First-principles data

| Formula | Space group | System | Functional | Remark | Result |
|---|---|---|---|---|---|
| CsTlBa2Br6 | R3, no. 146 | - | GGA-PBEsol | - | electron band mass 1.19 m_e |
| SnWMoS6 | Cm, no. 8 | +2% uniaxial deformation along [010] | HSE06+D3(BJ) | - | calculated direct band gap 1.018 eV |
| TiTa2Mo | Immm, no. 71 | - | r²SCAN | - | calculated bandgap 0.0 eV |
| Ga6As5N | P31m, no. 157 | - | HSE | - | calculated bandgap 0.5 eV |
| CrB-type YSi | Cmcm | - | LDA | - | N(E) within ~0.2 eV of EF 0.535 states/eV per atom; ⟨vF⟩ 4.262 10⁵ m/s |
| TlNaCdSnS4 | I-4 | - | LDA | doubtful: it relaxed to a cell whose proportions differ from the given one's by over 8% | direction-averaged hole mass mh (harmonic mean) 1.170 m_e |
| Sc2NiAl | P4/mmm, no. 123 | - | AM05 | - | E_f -0.5 eV per atom |
| CdHg3SeTe3 | Amm2, no. 38 | - | GGA-PBEsol | - | atomic volume 33 Å³/atom |
| TiGeO4 | I4_1/a, no. 88 | - | HSE | - | lowest ω_opt(Γ) (< 0 if imaginary) 136.7 cm⁻¹ |
| Au2InGaTe4 | P1, no. 1 | - | r2SCAN+D3(BJ) | - | density ρ 7.394 g/cm3; ⟨dNN⟩ 2.614 Å; a 4.391 Å; b-axis lattice constant 7.665 Å; mean Ga–neighbor distance (5 nearest neighbors) 2.615 Å; mean In–neighbor distance (5 nearest neighbors) 2.896 Å |
| Ba2Y2LiAg3 | I4mm | -1% uniaxial strain along [001] | GGA-PBEsol | - | atomic volume 27 Å³/atom |
| YTi2Ge2 | I4/mmm, no. 139 | - | GGA-PBEsol | - | N(E) within ~0.2 eV of EF 1.008 states/eV per atom; Hill-averaged shear modulus GH 51.85 GPa; isotropic Young's modulus in the Voigt–Reuss–Hill (VRH) scheme 133.7 GPa; C11 139.3 GPa; C12 78.07 GPa; C13 78.10 GPa |